DFT results

- La3Cu2Zn(110) surface (P4/mmm, #123), thickness t = 10.3 Å: HSE06 hybrid DFT calculated band gap 0.00 eV